Calculated properties

PBEsol ΔSCF on r2SCAN+rVV10 geometries gives a C atom (bonded to 3 H and C; 0.4 Å above the adsorbate-free surface's top heavy atom) of intact adsorbed SiMe3(NEt2) on dried amorphous SiO2 surface with strained, exposed Si and a free OH density of 1.4 nm⁻² (θ = 0.69 nm⁻²) (remark: not checked against measurements; one small patch, and a learned potential made the glass; the surface is metastable, as it has a lower form) a core-level C 1s binding-energy shift (relative to C bonded to 3 H and C in gaseous SiMe3(NEt2)) of 0.21 eV.